Computed values

crystal  functional  remark  Schottky barrier height for electrons [eV]  Schottky barrier height for holes [eV]
NbNi3 on Si(111)  r2SCAN with HSE06 band edges  this method failed its lab check  0.59  0.53